DFT results

Hf2CrNi in P4/mmm, no. 123
functional: r²SCAN
L*: 75
CIELAB red-green coordinate a*: 3
CIE b*: 3
chroma C*: 4

Y3Au7Ge4 in C2/m, no. 12
functional: r²SCAN
L*: 80
CIELAB red-green coordinate a*: -1
CIE b*: 4
chroma C*: 4

La3Al3Si2 in Cmcm, no. 63
functional: r²SCAN
L*: 75
CIELAB red-green coordinate a*: 0.00
CIE b*: 3
chroma C*: 3

Mo2Rh9Zn in P4/mmm, no. 123
functional: r²SCAN
L*: 89
CIELAB red-green coordinate a*: -2
CIE b*: 1
chroma C*: 2

CaLaNi4Ge4 in P4/mmm, no. 123
functional: r²SCAN
L*: 70
CIELAB red-green coordinate a*: 1
CIE b*: -1
chroma C*: 1

ScHfPt2 in Cmcm, no. 63
functional: r²SCAN
L*: 77
CIELAB red-green coordinate a*: 2
CIE b*: 12
chroma C*: 12

Y2Pt3ZnGa4 in P-4m2, no. 115
functional: r²SCAN
L*: 80
CIELAB red-green coordinate a*: 1
CIE b*: 16
chroma C*: 16

Zr2MnPd in P4/mmm, no. 123
functional: r²SCAN
L*: 79
CIELAB red-green coordinate a*: -1
CIE b*: 8
chroma C*: 8

SrZnGaGe2 in I-4m2, no. 119
functional: r²SCAN
L*: 83
CIELAB red-green coordinate a*: -1
CIE b*: 0.00
chroma C*: 1

MnNi4Ir in Cmmm
functional: r²SCAN
L*: 85
CIELAB red-green coordinate a*: 0.00
CIE b*: 2
chroma C*: 2

Tm2CdGe2 in P4/mbm, no. 127
functional: r²SCAN
L*: 75
CIELAB red-green coordinate a*: -1
CIE b*: -2
chroma C*: 2

Th3P4-type Nd3Te4
functional: r2SCAN+rVV10
L*: 67
CIELAB red-green coordinate a*: -6
CIE b*: -4
chroma C*: 7

SnNb3S6 in P63/mcm, no. 193
functional: r²SCAN
L*: 68
CIELAB red-green coordinate a*: 0.00
CIE b*: -1
chroma C*: 1

Sc2Mo2Ge2C in C2/m, no. 12
functional: r²SCAN
L*: 76
CIELAB red-green coordinate a*: -1
CIE b*: -2
chroma C*: 3

Sr5Ga4 in C2/m, no. 12
functional: r²SCAN
L*: 76
CIELAB red-green coordinate a*: 2
CIE b*: 3
chroma C*: 4

Hf2ZrAlN in Cmcm, no. 63
functional: r²SCAN
L*: 75
CIELAB red-green coordinate a*: 0.00
CIE b*: 2
chroma C*: 2